crystal; symmetry; system; functional; remark; result
monoclinic HfO2; P21/c; interstitial Fe, charge +2, spin 2, about Ci symmetry, nucleus: Hf with 7 O at 2.04 to 2.22 Å, 2.99 Å from the atom with the most spin, mean of 2 alike; DD-PBE0 on HSE06 geometries; -; spin density integrated over the atom's Voronoi cell -0.001 electrons
4H-SiC; P63mc; Mg on Si's site next to a vacancy of C, 4H polytype, charge -1, spin 1/2, on the hexagonal site of C and the quasi-cubic site of Si, about Cs symmetry, nucleus: Si with 4 C at 1.88 to 1.89 Å, 3.01 Å from the atom with the most spin; HSE06; -; "spin density integrated over the atom's Voronoi cell 0.021 electrons; l = 0 projected spin population in the atom's PAW sphere 0.003 electrons; p-orbital spin population in the atom's PAW sphere 0.006 electrons; atomic d spin population ρ_d (PAW sphere) 0.004 electrons"
elemental silicon (Si); -; Au_Si, charge 0, spin 1/2, about C1 symmetry, nucleus: Si with 3 Si at 2.33 to 2.36 Å and 1 Au at 2.44 Å, with the most spin; DD-PBE0 on HSE06 geometries; "not the lowest state that a search found; the ground state is unsure"; spin density integrated over the atom's Voronoi cell 0.188 electrons
beta-trisilicon tetranitride; -; Fe_i, charge -2, spin 1, about Cs symmetry, nucleus: Fe with 4 Si at 2.29 to 2.42 Å and 3 N at 2.37 to 2.45 Å, part of the defect and with the most spin; DD-PBE0 on HSE06 geometries; -; spin density integrated over the atom's Voronoi cell 2.427 electrons
quartz (silicon(IV) oxide); P3_221; Cu_i-C_O pair, charge +1, spin 1, about C1 symmetry, nucleus: O with 2 Si at 1.64 to 1.68 Å and 1 Cu at 2.05 Å, 2.6 Å from the atom with the most spin; r2SCAN on HSE06 geometries; the ground state is unsure; spin density integrated over the atom's Voronoi cell 0.080 electrons